YAG (YAG) [Ia-3d], Re incorporated on the Y sublattice (Re_Y), atoms exchanged with reservoirs of the pure elements by rev-vdW-DF2 with HSE06 band edges (remark: not checked against measurements) -> formation energy with the Fermi level at midgap 8.83 eV, thermodynamically stable charge state at E_F = E_VBM + E_g/2 1 e
ordered In0.5Al0.5P [P-4m2], As interstitial defect (As_i), atoms exchanged with reservoirs of the pure elements by r2SCAN with HSE06 band edges (remark: a lower state may be missing; not checked against measurements) -> formation energy with the Fermi level at midgap 3.29 eV, thermodynamically stable charge state at E_F = E_VBM + E_g/2 0.00 e
ordered AlSb0.125As0.875 [F-43m], Li incorporated on the Al sublattice (Li_Al), site 16e of an ordered alloy, 4 As neighbours, ⟨d⟩ = 2.48 Å, all Δμ = 0 (elemental references) by r2SCAN with HSE06 band edges (remark: not checked against measurements) -> formation energy with the Fermi level at midgap 1.33 eV, thermodynamically stable charge state at E_F = E_VBM + E_g/2 -2 e
HfZrO4 [Cmmm], P on O's site, on the 4g site with 1 Hf + 2 Zr neighbours at a mean 2.10 Å, with the pure elements as reservoirs by r2SCAN with HSE06 band edges (remark: an unsure finite-size correction; not checked against measurements) -> formation energy with the Fermi level at midgap 5.73 eV, thermodynamically stable charge state at E_F = E_VBM + E_g/2 5 e